First-principles data

ScFe₅Ga₇ in Cm, monoclinic, neutral vacancy on the Fe sublattice (next to 3 Fe and 7 Ga), supercell size: 26 atoms, reference: pure elements / HSE06 hybrid DFT (remark: doubtful: it includes the strain energy of another functional's geometry) / defect formation enthalpy ΔH_f: 1.09 eV
Au₂In₃ in P3̄m1, trigonal, Ag-for-Au substitution, doped with 25% silver / r2SCAN meta-GGA / average DOS within approximately ±0.4 eV of the Fermi level: 0.345 states/eV per atom